{"formula": "GaPd₂La(101̄0) surface", "sg": "P6₃/mmc, #194", "case": "slab thickness = 7.6 Å", "xc": "HSE06 hybrid DFT", "workfunction [eV]": 3.27}
{"formula": "IrBaGe(100) surface", "sg": "P4/nmm, #129", "case": "slab thickness = 4.2 Å", "xc": "HSE06 hybrid DFT", "workfunction [eV]": 2.57}
{"formula": "ZnNi₂Sc₂", "case": "(010)-oriented film, around 8 Å in thickness, indices relative to the ordered structure's axes, outermost Ni exchanged for Ir", "xc": "optPBE-vdW", "workfunction [eV]": 4.17}
{"formula": "CuAgCa₄N₂(010) surface", "sg": "Amm2, #38", "case": "slab thickness = 8.8 Å", "xc": "GGA-PBEsol", "remark": "doubtful", "workfunction [eV]": 3.05}
{"formula": "MoNbO₄(100) surface", "sg": "I4̄m2, #119", "case": "slab thickness = 6.0 Å", "xc": "rMS-RPBEl", "workfunction [eV]": 3.75}
{"formula": "TaSi₂C₃(100) surface", "sg": "I4̄m2, #119", "case": "slab thickness = 9.5 Å", "xc": "GGA-PBEsol", "workfunction [eV]": 4.25}
{"formula": "Pd₂BaGe(112̄0) surface", "sg": "P6₃/mmc, #194", "case": "slab thickness = 10.9 Å", "xc": "vdW-DF3-opt1", "workfunction [eV]": 3.41}
{"formula": "Ni₄Pt₄CoFe(110) surface", "sg": "P4mm, #99", "case": "slab thickness = 3.8 Å", "xc": "HSE06 hybrid DFT", "workfunction [eV]": 4.95}